## O at the Σ5 (210)[001] symmetric tilt grain boundary in fcc Rh, 1.24 solute atoms per nm²
RPBE results
remark: the same calculation in r2SCAN missed its lab check
ΔE_seg of the lowest-energy segregation site vs. the most stable bulk Rh site (negative = favourable): -1.38 eV